First-principles data

[r2SCAN meta-GGA] C14 Laves phase ScTc2 in #194, (10-12) facet: γ_surf = 2.40 J/m^2
[HSE06 hybrid DFT] orthorhombic As2GaLiNa2 in #64: calculated direct gap E_g^dir = 1.47 eV, crystallographic density D_x = 3.64 g/cm3, energy relative to competing phases = -68 meV atom⁻¹